the reaction Al(CH3)3I* → Al(CH3)3* + I* on Al-terminated γ-TiAl(110) / r2SCAN+rVV10//rev-vdW-DF2 (remark: the same calculation in rev-vdW-DF2 missed its lab check; only an estimate, as no saddle converged; the slab's lower magnetic state isn't used) / barrier height from the adsorbed reactant to the transition state: 0.34 eV